Calculations on ordered Sn0.75Ge0.25O2 (space group P-4m2) (pressure: 2.5 GPa) with PBEsol yield a cell volume per atom of 12.8 Å³ per atom. Calculations on AlSnV6 (space group Amm2) with HSE06 yield a D(E) averaged from about 0.2 eV below to about 0.2 eV above E_F of 0.474 states/eV per atom. Calculations on BiIn2Sb (space group P-4m2) with PBE0 (remark: doubtful: the run may have ended in a false, metastable or unconverged electronic or spin state) yield a computed band-gap energy of 0.00 eV. Calculations on MgPb2S5Sn2 (space group R-3m) (constrained to the Pb2CdSn2S5 lattice) with optB86b-vdW (remark: doubtful: the gap is so narrow that the bands may be crossed or inverted) yield a computed band-gap energy of 0.13 eV. Calculations on NaN3 (space group P4/mmm) with SevenNet-l3i5+D3(BJ) (machine-learned potential) yield a cell volume per atom of 13.4 Å³ per atom. With mBJ, we obtain for ZrIrSb (space group F-43m) a directionally averaged hole effective mass (harmonic mean) of 0.357 m₀. Calculations on Cu3S4Sc (space group Cmmm) with PBEsol yield a lowest ω_opt(Γ) (< 0 if imaginary) of -107.5 cm-1. Calculations on NaBO2 (space group Cmc21) with DD-RSH-CAM yield a computed band-gap energy of 9.41 eV. With r2SCAN, we obtain for CaRuY2 (space group P4/mmm) (remark: doubtful) a Fermi velocity averaged over the Fermi surface of 2.946 10⁵ m/s. Calculations on LaNi (space group Cmcm) with r2SCAN yield a ρ(300 K) of 42.6 uOhm cm. Calculations on AsBa4Br4Cl (space group Immm) with PBEsol yield a G_VRH of 11.50 GPa, an aggregate Young's modulus Y (VRH) of 29.64 GPa, a max. Γ phonon freq. (computed cell) of 152.2 cm-1, a mixing energy relative to Ba4AsBr5 and Ba4AsCl5 in the Immm structure of 6.437 meV/atom, a Poisson's ratio (Voigt–Reuss–Hill average) of 0.288 and an aggregate compressional wave velocity V_P of 2.997 km s⁻¹. Calculations on tetragonal PTO (space group P4mm) (biaxially strained by +1% in the (100) plane) with LDA yield a computed band-gap energy of 1.76 eV. Calculations on CsNbO4Rb2 (space group I-42m) with HSE06 yield a computed lowest direct bandgap of 4.952 eV. With SevenNet-l3i5 (machine-learned potential), we obtain for AuFe2Pd3 (space group P4/mmm) a ΔE_f of -0.05 eV/atom. With r2SCAN, we obtain for GaAsO4 (gallium arsenate) (space group Cmmm) a CBM effective mass of 0.24 m₀. With PBEsol, we obtain for GeMgO6Sc2 (space group P-3m1) (biaxially strained by -0.8% in the (0001) plane) an E_strain of 0.835 meV/atom and an average in-plane normal stress (+ tensile, − compressive) of -1.438 GPa.